| Compound | Symmetry | System | Theory | Remark | Result |
|---|---|---|---|---|---|
| SrSnGeO5 | C2/c | - | DFT-HSE06 | - | calculated band gap 4.35 eV |
| monoclinic MgZn₃₁O₁₆Se₁₆ (201̄) | C2 | - | DFT-r2SCAN | - | surface energy 0.66 J/m² |
| Hg2W2O7 | P2/c | - | DFT-r2SCAN | - | shear modulus 31 GPa; Young's modulus 82 GPa |
| SrO2 | Pnma | - | G0W0 from r2SCAN (with r2SCAN's spin-orbit coupling added) | - | calculated least direct gap by G0W0 with spin-orbit coupling 5.89 eV; calculated excess of the least direct gap over the band gap by G0W0 with spin-orbit coupling 0.03 eV |
| hexagonal Nb-Be-Al compound Nb₂Be₃Al (112̄1) | P6₃/mmc | - | DFT-r2SCAN | - | surface energy 2.70 J/m² |
| tetragonal Ir-Nb-Al compound Ir₂NbAl (101) | P4/mmm | - | DFT-r2SCAN | - | surface energy 2.85 J/m² |
| tetragonal CuInSiTe₄ | I4̄ | - | HSE06+D3 | - | net magnetic moment 0.00 μB per atom |
| rhombohedral palladium selenide (Pd₃Se₈) | R3̄ | - | r2SCAN+rVV10 | - | net magnetic moment 0.00 μB per atom |
| cubic Mo-Ni compound Mo₃Ni | Pm3̄n | nonmagnetic calculation | DFT-r2SCAN | - | formation energy 0.07 eV per atom |
| TiSn2Se4 | Pbam | - | r2SCAN+rVV10 | - | net magnetic moment 0.00 μB per atom |
| monoclinic LaAs₂P₃ | P2₁/m | - | r2SCAN+rVV10 | - | calculated band gap 0.06 eV |
| tetragonal Zr-Co-Ga compound Zr₂Co₂Ga | P4/mbm | - | DFT-r2SCAN | - | calculated band gap 0.00 eV |
| rhombohedral cesium manganese fluoride (Cs₄MnF₆) | R3̄c | - | r2SCAN+U | - | volume 22.8 Å³ per atom |
| monoclinic Ga₄SiO₈ | C2/m | fluorine at an interstitial site (Fᵢ) | r2SCAN, against HSE06's band edges | - | defect's donor level, below the conduction-band bottom 3.75 eV; defect's acceptor level, above the valence-band top 1.47 eV; defect's deepest level, from the nearer band edge 1.47 eV |
| PdAsSe | P213 | (100) surface, sites: 1 | RPA, on RPBE's structures | - | adsorption energy of H in the RPA 0.05 eV; adsorption energy of CO in the RPA -0.21 eV; adsorption energy of H less that of CO in the RPA 0.26 eV |
| monoclinic strontium silver zirconium sulfide (Sr₂Ag₂ZrS₅) | C2/m | - | DFT-r2SCAN | - | density 4.73 g/cm³; energy above competing phases 13 meV/atom; cohesive energy 4.54 eV/atom |
| tetragonal tantalum nitride (Ta₄N₅) | I4/m | (001) face | the study of adsorption in BEEF-vdW (on RPBE's structures) | - | spread of the adsorption energy of O over BEEF-vdW's ensemble 0.31 eV |
| Zr2SnN | P63/mmc | - | DFT-HSE06 | - | calculated band gap 0.00 eV |
| rhombohedral tribarium phosphate | R3̄m | - | DFT-HSE06 | - | calculated least direct gap 7.03 eV; calculated band gap with spin-orbit coupling 6.98 eV |
| Ti2GaN | P63/mmc | (10-10) surface | r2SCAN+rVV10 | - | work function 3.94 eV |
| orthorhombic palladium disulfide | - | - | r2SCAN+rVV10 | - | exfoliation energy 26.4 meV/Å²; exfoliation energy without the dispersion term 9.21 meV/Å² |
| NiAs-type magnesium telluride | - | phosphorus substituting for tellurium (P_Te) | a hydrogen-like model (on r2SCAN+rVV10's band mass) | a hydrogen-like estimate | defect's acceptor level, above the valence-band top 0.02 eV; defect's deepest level, from the nearer band edge 0.02 eV |
| TaNbO4 | C2/m | neutral Nb vacancy | DFT-r2SCAN | - | change of the net moment by a vacancy 1 μB |
| orthorhombic KSi₃As₃ | Pbam | - | evGW0 | - | calculated band gap 2.48 eV |
| Hf2AsTe2 | R-3m | - | r2SCAN+rVV10 | - | elongation of the equilibrium shape 1; flatness of the equilibrium shape 4.11; share of the equilibrium shape on its main form of face 66 %; mean surface energy of the equilibrium shape 0.386 J/m²; formation energy of a 5 nm particle -0.951 eV per atom; sphericity of the equilibrium shape 0.66 |
| orthorhombic La-Co-In compound La₆CoIn₂ | Amm2 | - | DFT-r2SCAN | - | net magnetic moment 0.00 μB per atom |
| trigonal bismuth indium selenide (Bi₄InSe₇) | P3̄m1 | - | r2SCAN+rVV10 | - | shear modulus 14 GPa; Young's modulus 37 GPa |
| In10Si2O19 | Pm | - | DD-r2SCANH with spin-orbit coupling | - | excess of the least direct gap over the band gap by DD-r2SCANH 0.58 eV |
| hexagonal calcium lanthanum germanide (Ca₂La₃Ge₃) | P6₃/mcm | (101̄2) face | DFT-r2SCAN | - | work function 3.07 eV |
| tetragonal tantalum niobium boride (Ta₂NbB₂) | P4/mbm | (201) face | DFT-r2SCAN | - | surface energy 3.10 J/m² |
| trigonal CeMnTeO₆ | P3̄1c | - | r2SCAN+U | - | density 5.90 g/cm³; energy above competing phases 34 meV/atom |
| orthorhombic Hf-Zr compound HfZr₇ (010) | Immm | - | the study of adsorption in BEEF-vdW (on RPBE's structures) | - | spread of the adsorption energy of CO over BEEF-vdW's ensemble 0.35 eV |